We ran ωB97M-V/SMD//B3LYP-D4 on the second intermediate in the aqueous cleavage of the Si-O bond of SiF3-OH by H3PO4 (3 further explicit waters, etchant at 1 mol/L, associative path; at this point: adduct) and found that its Si-O Wiberg bond order (bond to the leaving group) is 0.45 and its intrinsic atomic orbital charge on the leaving O is -0.72 e.

When Si(OH)2F-OSiH3 + H2O (aq), TS3 of Si-O cleavage, SiO2 cluster model (2 further explicit waters, in pure water, associative path; at this point: H transfer) is calculated with ωB97M-V/SMD//B3LYP-D4, the Si-O Wiberg bond order (bond to the leaving group) is 0.45, the intrinsic atomic orbital charge on the central Si is 1.91 e and the intrinsic atomic orbital charge on the leaving O is -0.93 e.

We ran ωB97M-V/SMD//B3LYP-D4 on the first transition state in the aqueous cleavage of the Si-O bond of Si(OH)2-O in the ring Si(OH)2O(SiH2O)4 (a cluster model of SiO2) by water (helped by NH3) (3 further explicit waters, etchant at 1 mol/L, associative path; at this point: Si-O forms and H transfer) and found that its Si-O Wiberg bond order (bond to the leaving group) is 0.64, its intrinsic atomic orbital charge on the central Si is 1.87 e, its intrinsic atomic orbital charge on the leaving O is -1.02 e and its Si-O Wiberg bond order (forming bond) is 0.39.

We ran ωB97M-V/SMD//B3LYP-D4 on the second transition state in the aqueous cleavage of the Si-O bond of Si(OH)3-OH by water (helped by acetic acid) (3 further explicit waters, etchant at 1 mol/L, associative path; at this point: Si-O breaks) and found that its Si-O Wiberg bond order (bond to the leaving group) is 0.21, its intrinsic atomic orbital charge on the central Si is 1.91 e and its intrinsic atomic orbital charge on the leaving O is -0.75 e.

When the third transition state in the aqueous cleavage of the Si-O bond of Si(OH)F2-OSi(OH)3 (a cluster model of SiO2) by HF with H3PO4 (3 further explicit waters, etchant at 1 mol/L, its parts already together, associative path; at this point: Si-O breaks) is calculated with ωB97M-V/SMD//B3LYP-D4, the Si-O Wiberg bond order (bond to the leaving group) is 0.24, the intrinsic atomic orbital charge on the central Si is 2.06 e and the intrinsic atomic orbital charge on the leaving O is -0.88 e.

We ran ωB97M-V/SMD//B3LYP-D4 on the fourth intermediate in the aqueous cleavage of the Si-O bond of SiF3-OAl(OH)3⁻ (a cluster model of a silicate of Al) by OH⁻ (3 further explicit waters, etchant at 1 mol/L, associative path; at this point: adduct) (remark: continuum solvation is poor at so high a charge) and found that its Si-O Wiberg bond order (bond to the leaving group) is 0.51, its intrinsic atomic orbital charge on the central Si is 1.94 e and its intrinsic atomic orbital charge on the leaving O is -0.85 e.

When the second transition state for hydrolysis of the Si–O bond in the SiGe cluster model SiH(GeH3)2-OH in water (3 further explicit waters, in pure water, associative path; at this point: Si-O breaks and 2 H transfers) is calculated with ωB97M-V/SMD//B3LYP-D4, the Si-O Wiberg bond order (bond to the leaving group) is 0.47, the intrinsic atomic orbital charge on the central Si is 1.00 e and the intrinsic atomic orbital charge on the leaving O is -0.88 e.

When the second transition state in the aqueous cleavage of the Si-O bond of SiF-O at a corner of the cube Si8O12, whose other corners bear H (a cluster model of SiO2) by acid hydrolysis with H3O⁺ (3 further explicit waters, etchant at 1 mol/L, associative path; at this point: Si-O breaks and 2 H transfers) is calculated with ωB97M-V/SMD//B3LYP-D4, the Si-O Wiberg bond order (bond to the leaving group) is 0.34, the intrinsic atomic orbital charge on the central Si is 1.95 e and the intrinsic atomic orbital charge on the leaving O is -0.85 e.

When the first intermediate in the aqueous cleavage of the Si-O bond of SiF2-O in the ring SiF2O(SiH2O) (a cluster model of strained SiO2) by H3PO4 (3 further explicit waters, etchant at 1 mol/L, associative path; at this point: adduct) is calculated with ωB97M-V/SMD//B3LYP-D4, the Si-O Wiberg bond order (bond to the leaving group) is 0.65, the intrinsic atomic orbital charge on the central Si is 1.98 e and the intrinsic atomic orbital charge on the leaving O is -1.02 e.

We ran ωB97M-V/SMD//B3LYP-D4 on the 1st intermediate of aq. Si-O cleavage by HF (Si(OH)F2-OSiH3, cluster model for SiO2) (2 further explicit waters, etchant at 1 mol/L, associative path; at this point: adduct) and found that its Si-O Wiberg bond order (bond to the leaving group) is 0.69, its intrinsic atomic orbital charge on the central Si is 2.01 e and its intrinsic atomic orbital charge on the leaving O is -1.03 e.

When transition state 1 of the Si(OSiH3)(OH)2-OSiH3 + OH⁻ reaction in water (Si–O scission, cluster model of SiO2) (6 further explicit waters, etchant at 1 mol/L, associative path; at this point: Si-O forms and H transfer) is calculated with ωB97M-V/SMD//B3LYP-D4, the Si-O Wiberg bond order (bond to the leaving group) is 0.63, the intrinsic atomic orbital charge on the central Si is 1.89 e, the intrinsic atomic orbital charge on the leaving O is -1.01 e and the Si-O Wiberg bond order (forming bond) is 0.20.

We ran ωB97M-V/SMD//B3LYP-D4 on the second intermediate in the aqueous cleavage of the Si-O bond of Si(OH)2F-OSiH3 (a cluster model of SiO2) by H3PO4 (2 further explicit waters, etchant at 1 mol/L, associative path; at this point: adduct) and found that its Si-O Wiberg bond order (bond to the leaving group) is 0.38, its intrinsic atomic orbital charge on the central Si is 1.94 e and its intrinsic atomic orbital charge on the leaving O is -0.86 e.